Computed values

formula  system  functional  remark  result
TiN(111) slab capped by a complete O plane in place of the next N plane, with one O–H bond per three capping O atoms  surface Ti atom (bonded to 3 O, and to 2 F and N of the adsorbate; 0.9 Å above the adsorbate-free surface's top heavy atom) beside reacted NF3 (split into F2N (on Ti) and F (on Ti)), areal coverage of 1.08 per square nanometer  r2SCAN ΔSCF on r2SCAN+rVV10 geometries  its lab check passed, but had no case like this; an idealized termination; other products may be lower  Ti 2p3/2 BE shift from the substrate signal 1.48 eV; Ti 2p3/2 CLS in the initial-state approximation, relative to the substrate peak 1.56 eV; ΔBE_final(Ti 2p3/2) vs. substrate peak -0.08 eV
bare, unpassivated (001) surface of the C54 polymorph of TiSi2  surface Ti atom (bonded to 8 Si, and to Cl of the adsorbate; 0.1 Å above the adsorbate-free surface's top heavy atom; one of 2 alike) beside intact adsorbed TaCl5, areal coverage of 0.64 per square nanometer  PBEsol ΔSCF on r2SCAN+rVV10 geometries  its lab check passed, but had no case like this; the thin slab distorts; the surface is metastable, as it has a lower form; at best metastable, as a reacted form is lower  Ti 2p3/2 BE shift from the substrate signal 0.65 eV
clean anatase TiO2(001) surface  surface Ti atom (bonded to 5 O; 0.6 Å below the surface's top heavy atom; one of 9 alike)  HSE06 ΔSCF on r2SCAN+rVV10 geometries  the real surface's full reconstruction is left out; the substrate's Ti line converged slowly; less sure, as electrons probably drifted into a level that the hole pulls down; less sure for a transition metal in a compound  Ti 2p3/2 BE shift from the substrate signal -0.47 eV